Calculated properties

Calculations on TiCo intermetallic (Pm-3m, no. 221) with PBEsol+DMFT yield a largest long-lived d-shell local moment in the paramagnetic state of 0.428 μB and a highest instantaneous on-site magnetic moment of the d electrons of 1.626 μB.

Calculations on ErTiGe (erbium titanium germanide) (P4/nmm, no. 129) with PBEsol+DMFT yield a largest long-lived d-shell local moment in the paramagnetic state of 0.316 μB, a highest instantaneous on-site magnetic moment of the d electrons of 1.659 μB and a quasiparticle mass renormalization of 1.220.

Calculations on a neutral Fe vacancy in Fe2SSe (P4mm) (32-atom cell) with PBEsol+DMFT yield a largest long-lived d-shell local moment in the paramagnetic state of 0.615 μB and a highest instantaneous on-site magnetic moment of the d electrons of 2.000 μB.

Calculations on substitutional platinum on the iron site (site 2 of 4) in Sc3Fe8Ga intermetallic (R3m, no. 160) (12.5% Pt-doped) with PBEsol+DMFT yield a largest long-lived d-shell local moment in the paramagnetic state of 1.167 μB and a highest instantaneous on-site magnetic moment of the d electrons of 2.076 μB.

Calculations on Ni3Sb (nickel antimonide) (I4/mmm, no. 139) with PBEsol+DMFT yield a largest long-lived d-shell local moment in the paramagnetic state of 0.103 μB, a highest instantaneous on-site magnetic moment of the d electrons of 0.994 μB and a quasiparticle mass renormalization of 1.487.

With PBEsol+DMFT, we obtain for ScFeSi (scandium iron silicide) (P-62m, no. 189) a largest long-lived d-shell local moment in the paramagnetic state of 0.441 μB, a highest instantaneous on-site magnetic moment of the d electrons of 1.779 μB and a quasiparticle mass renormalization of 1.630.

With PBEsol+DMFT, we obtain for the (11-20) surface of TiCoAl2 (R-3m) (4.1 Å film) a largest long-lived d-shell local moment in the paramagnetic state of 0.907 μB, a highest instantaneous on-site magnetic moment of the d electrons of 1.766 μB and a quasiparticle mass renormalization of 2.332.

With PBEsol+DMFT, we obtain for GeRhTe3 (R-3, no. 148) a largest long-lived d-shell local moment in the paramagnetic state of 0.026 μB and a highest instantaneous on-site magnetic moment of the d electrons of 1.130 μB.

With PBEsol+DMFT, we obtain for a neutral fluorine interstitial in InCrGaF6 (indium chromium gallium fluoride) (C2, no. 5) (27-site supercell) a largest long-lived d-shell local moment in the paramagnetic state of 3.942 μB and a highest instantaneous on-site magnetic moment of the d electrons of 3.967 μB.

Calculations on AgCu2AlS4 (silver copper aluminum sulfide) (I-42m, no. 121) with PBEsol+DMFT yield a largest long-lived d-shell local moment in the paramagnetic state of 0.029 μB and a highest instantaneous on-site magnetic moment of the d electrons of 0.450 μB.

Calculations on substitutional vanadium on the manganese site in Cu2Sb-type AlMnGe (P4/nmm, no. 129) (1 in every 8 substituted) with PBEsol+DMFT yield a largest long-lived d-shell local moment in the paramagnetic state of 2.259 μB and a highest instantaneous on-site magnetic moment of the d electrons of 2.755 μB.

With PBEsol+DMFT, we obtain for Ti6Cr2C3N5 (P1) a largest long-lived d-shell local moment in the paramagnetic state of 1.848 μB and a highest instantaneous on-site magnetic moment of the d electrons of 2.470 μB.